* O-vacancy defect near the interface of an amorphous La<sub>2</sub>O<sub>3</sub> film on amorphous HfO<sub>2</sub>, 5.2 Å into the amorphous HfO2 from interface 2, at a site bonded to 3 Hf: HSE06 (remark: one site in one model; the glass itself may hold the carrier; this method missed its lab check; includes rebonding) unrelaxed trap level (-1 → -2, initial-state geometry) above the valence band top of amorphous La<sub>2</sub>O<sub>3</sub> 4.96 eV, energy gained by relaxing the defect in charge state -2 from the geometry of charge state -1 0.65 eV, unrelaxed trap level (-2 → -1, initial-state geometry) above the valence band top of amorphous La<sub>2</sub>O<sub>3</sub> 3.46 eV, energy gained by relaxing the defect in charge state -1 from the geometry of charge state -2 0.85 eV, configuration coordinate displacement ΔQ for the -1/-2 transition 5.5 amu^½ Å